Computed values

According to DFT-r2SCAN, orthorhombic zirconium disulfide [Pca21, orthorhombic] has an E_form of -1.71 eV per atom. In experiments on ZrS2 (P-3m1), the formation enthalpy is -135.3 kcal/mol (298 K). According to DFT-r2SCAN, trigonal HfZrNbN3(11-20) [P3m1, trigonal] (9.5 Å film) has a WF of 3.12 eV. According to rVV10, monoclinic lithium hafnate(100) [C2/m, monoclinic] (14.0 Å film) has an ionisation energy of 6.12 eV. At the DFT-PBE level, a Sc atom occupying a Ti lattice site in rhombohedral TiCoNiSi3 [R3m, rhombohedral] (under -1% of biaxial strain in the (0001) plane (on the ordered crystal's own axes), 1 in 4) shows a cell length a of 3.802 angstrom, a length of lattice vector c of 19.91 angstrom, an average nearest-neighbor distance at the 10-coordinate dopant site of 2.665 angstrom and a relative change in mean atomic volume of 0.979 %. At the DFT-r2SCAN level, trigonal VMoN2(10-10) [P-3m1, trigonal] (4.8 Å film) shows a DOS near E_F (about ±0.2 eV) of 0.497 states/eV per atom. At the DFT-PBE level, N substituting for O (next to 1 W) in WO3 [P-421m] (8.33% N) (remark: doubtful) shows a theoretical widest band gap in the vicinity of the Fermi level of 0.464 eV. Experimentally, undoped WO3 (phase not stated) has a band gap of 2.8 eV (orthorhombic). According to PET-OMat-S (machine-learned potential), a neutral Pb vacancy in MgPbO2 [P4/nmm] (32-atom cell, from the pure elements) has an E_form of 4.31 eV. According to DFT-PBE, MnP-type nickel monosilicide(100) [Pnma, orthorhombic] (10.3 Å film) has a DOS near E_F (about ±0.2 eV) of 0.401 states/eV per atom. According to DFT-PBE, hexagonal Zr4AlPb(11-20) [P-6m2, hexagonal] (7.5 Å film) (remark: doubtful: it includes the strain energy of another functional's geometry) has a surface formation energy of 1.44 J m⁻². According to DFT (LDA), Ge substituting for Sb in InAlAsSb [P3m1] (1 in 9) has a cell length a of 4.224 angstrom, a length of lattice vector c of 7.098 angstrom, an average nearest-neighbor distance at the 4-coordinate dopant site of 2.518 angstrom and a relative change in mean atomic volume of -1.514 %. At the DFT-HSE06 level, a sheet of VBr3 shows a largest atomic spin magnetic moment of 1.955 μB. At the DFT-PBEsol level, the (110) surface of CuInTe2 [I-42d] (4.4 Å film) shows an average nearest-neighbor distance of 2.568 angstrom, a slab thickness d between the centres of the outermost atoms of 2.795 angstrom and a smallest interatomic separation of 2.493 angstrom. At the DFT-PBEsol level, tetragonal Ru3Ga(100) [I4/mmm, tetragonal] (7.4 Å film) shows a WF of 4.90 eV. At the DFT (LDA) level, rhombohedral InGaSbAs(11-20) [R3m, rhombohedral] (4.3 Å film) (remark: doubtful: it includes the strain energy of another functional's geometry) shows a surface formation energy of 0.54 J m⁻². According to DFT-PBEsol, the (010) surface of HfWO4 [Cmmm] (3.5 Å film) has a surface formation energy of 1.23 J m⁻². At the DFT (LDA) level, a freestanding sheet of monoclinic HfSnS2Se2 [Pm, monoclinic] (2 layers) (remark: doubtful) shows a WF of 6.15 eV. At the DFT-PBEsol level, the (100) surface of SnSi2CGe2 [Imm2] (3.8 Å film) shows a theoretical VBM–CBM gap of 0.83 eV. According to PBE0@PBE, wurtzite silicon carbide(10-10) (10.7 Å film, hydrogen-capped) has a theoretical VBM–CBM gap of 4.36 eV. As measured, bulk SiC (2H, P63mc) has a band gap of 3.3 eV. At the DFT-PBE level, monoclinic Hf2WTiC4 [C2/m, monoclinic] shows a DOS near E_F (about ±0.4 eV) of 0.302 states/eV per atom. At the WC level, hcp ruthenium(0001) [P63/mmc, hexagonal] (12.7 Å film) shows a DOS near E_F (about ±0.2 eV) of 0.962 states/eV per atom. According to PBE+rVV10L, a neutral Nb vacancy in WC-type NbN [P-6m2] (36-atom cell) has a DOS near E_F (about ±0.4 eV) of 0.212 states/eV per atom. At the LDA (VWN) level, Nb substituting for Mo in ZrMoS4 [P-6m2] (25% Nb) shows a DOS near E_F (about ±0.4 eV) of 0.312 states/eV per atom. According to DFT-PBE, a Ta atom occupying a Hf lattice site in monoclinic hafnium oxide [P21/c, monoclinic] (12.5% Ta) has a total magnetic moment per cell of 1 μB. According to DFT-PBEsol, a (100) slab of umangite (Cu3Se2) (9.4 Å film) has a DOS near E_F (about ±0.2 eV) of 0.678 states/eV per atom. At the HSE06+D3(BJ) level, C substituting for N (next to 3 Ga and 1 Sc) in Ga2ScN3 [P63mc] (1 in 24) (remark: doubtful) shows a theoretical widest band gap in the vicinity of the Fermi level of 1.397 eV. At the PET-OMat-S (machine-learned potential) level, orthorhombic Ag2NiSn [Pmn21, orthorhombic] shows an E_form of 0.04 eV per atom. According to DFT-PBE, rhombohedral RuPdSi4 [R-3m, rhombohedral] has a DOS near E_F (about ±0.2 eV) of 0.363 states/eV per atom. According to DFT-PBEsol, InGa5Al2P6Sb2 [Pm] has a mean atomic volume of 22.8 Å^3/atom. According to MACE-MPA-0 (machine-learned potential), tetragonal Sc2BiO4Br(101) [P4/mmm, tetragonal] (3.6 Å film) has a surface formation energy of 0.47 J m⁻². According to DFT-PBE, tetragonal PVO4(100) [I-4, tetragonal] (5.2 Å film) has a theoretical VBM–CBM gap of 0.74 eV. At the DFT-r2SCAN level, an O atom occupying a N lattice site (next to 6 Zr) in rhombohedral Hf2Zr2CN3 [R3m, rhombohedral] (1 in 12) shows a cell length a of 3.243 angstrom, a length of lattice vector c of 31.85 angstrom, an average nearest-neighbor distance at the 6-coordinate dopant site of 2.377 angstrom and a relative change in mean atomic volume of 0.090 %. At the DFT-PBE level, 2H-gallium arsenide(10-10) (13.9 Å film) shows a theoretical VBM–CBM gap of 0.83 eV. Experiment gives bulk GaAs (phase not stated) a band gap of 1.43 eV (E0 gap).